Calculated properties

Q: What does HSE06 give for Li2Fe(CO3)2 in #14?
A: The theoretical Eg^dir is 4.27 eV.

Task: estimate the r²SCAN+rVV10 result for Ge2SbS3 in #11.
Answer: CIELAB lightness L* 65, a* value -3, color parameter b* -5 and CIELAB chroma C* 5

Q: What does r²SCAN+rVV10 give for Ba2RhInN in P4/mmm (remark: elastically unstable)?
A: The elastic tensor component C11 is 86.9 GPa, the elastic tensor component C12 is 17.3 GPa, the elastic tensor component C13 is 32.7 GPa, the elastic tensor component C33 is 237 GPa, the elastic tensor component C44 is 24.8 GPa and the elastic tensor component C66 is -1.5 GPa.

Task: estimate the r2SCAN result for Sr3La3Au4 in #38.
Answer: volume per atom 30.8 A^3/atom